| Crystal | Space group | Theory | Hf–neighbour distance averaged over the 7 closest atoms [Å] | Zr–neighbour distance averaged over the 7 closest atoms [Å] |
|---|---|---|---|---|
| HfZr₇Si₈ | Cm | r²SCAN | 2.775 | 2.785 |